{"compound": "isolated slab with 6 metal-atom layers built from bulk antipolar Pbca ZrO2 in the (100) orientation", "system": "orientation given for a 10.1 × 5.3 × 5.1 Å bulk cell, each surface carrying 2 adsorbed H2O per 27 Å²", "method": "LDA on r2SCAN+rVV10 geometries", "remark": "the same calculation in r2SCAN+rVV10 missed its lab check; the bare film is only metastable", "total-energy change on adsorption per H2O added to the pristine slab (negative if stabilizing) [eV]": -1.983}
{"compound": "Pca2_1 Hf0.5Zr0.5O2 (010) slab in vacuum (6 cation layers)", "system": "P ∥ c, Hf/Zr ordered in alternate planes, both faces terminated by 1 × (2 N for 3 O) per 27 Å² cell", "method": "LDA on r2SCAN+rVV10 geometries", "remark": "not checked against measurements; the bare film is only metastable", "net energy cost per swap of 3 O in the bare film for 2 N, supplied by NH3 with loss of H2O (negative if downhill) [eV]": 4.956}
{"compound": "isolated slab with 6 metal-atom layers built from bulk antipolar Pbca HfO2 in the (100) orientation", "system": "orientation given for a 10.0 × 5.2 × 5.0 Å bulk cell, each surface carrying 2 adsorbed HF per 26 Å²", "method": "r2SCAN+rVV10", "remark": "not checked against measurements; the bare film is only metastable", "total-energy change on adsorption per HF added to the pristine slab (negative if stabilizing) [eV]": -2.622}